Task: estimate the PBE+U result for NiTl2O4 (Pnma).
Answer: ΔEf -0.86 eV per atom

Q: What does GLLB-SC give for cubic BaSnO₃ (Pm3̄m, No. 221) (under uniaxial strain of -1% in the [001] direction) (remark: doubtful)?
A: The hole conductivity effective mass (directional harmonic mean) is 1.389 m_e.

Task: estimate the LDA (VWN) result for ZrNb2N3 (Immm) (+1.2% biaxial strain in the (100) plane).
Answer: DOS within ~0.2 eV of EF 0.389 states/eV per atom

Task: estimate the HSE06@PBE result for Ruddlesden-Popper Sr₂ZrO₄ (I4/mmm, No. 139) (under uniaxial strain of -1.6% in the [001] direction).
Answer: calculated bandgap 5.03 eV

Task: estimate the PET-OMat-S (machine-learned potential) result for MoCrSe₆ (Fm3̄m, No. 225) (remark: without LO-TO splitting).
Answer: highest-frequency Γ mode without LO–TO splitting 245 cm^-1

Q: What does DFT-PBE give for a freestanding sheet of GeSb₂Te₄ (under an in-plane biaxial strain of +0.75%) (remark: doubtful)?
A: The electron affinity χ is 4.93 eV.

Q: What does DFT-PBEsol give for CrTaO₄ (I4₁md, No. 109) (+1.6% equibiaxial strain in (110))?
A: The hole conductivity effective mass (directional harmonic mean) is 1.889 m_e, the largest on-site spin moment is 2.760 μ_B, the strain energy is 4.698 meV atom⁻¹ and the average in-plane normal stress (+ tensile, − compressive) is 4.588 GPa.

Task: estimate the DFT-r2SCAN result for LiBaLuTeO₆ (F4̄3m, No. 216).
Answer: calculated direct gap Eg,dir 3.904 eV